Simulation summary

wurtzite GaN in P63mc, Mn on Ga's site next to a vacancy of Ga, charge +1, spin 2, about C1 symmetry, nucleus: Ga with 4 N at 1.93 to 1.96 Å, 6.11 Å from the atom with the most spin by r²SCAN on HSE06 geometries (remark: a state with opposed spins is lower; the ground state is unsure; the isotropic part lacks core polarization; in a test radical the isotropic part was over 25% off the all-electron value) -> isotropic hyperfine parameter a(⁶⁹Ga) -24.5 MHz, Ga-69 dipolar hyperfine constant A_dip (A∥ = A_iso + 2A_dip) 0.27 MHz
monoclinic gallium oxide, defect pair of substitutional zinc on the gallium site and substitutional aluminum on the gallium site, charge 0, spin 1/2, on the Ga site with 4 O at a mean 1.84 Å and the Ga site with 6 O at a mean 2.00 Å, about C1 symmetry, nucleus: Ga with 4 O at 1.83 to 1.86 Å, 3.22 Å from the atom with the most spin by HSE06 (remark: the isotropic part lacks core polarization) -> isotropic hyperfine parameter a(⁶⁹Ga) -22.5 MHz, Ga-69 dipolar hyperfine constant A_dip (A∥ = A_iso + 2A_dip) 0.59 MHz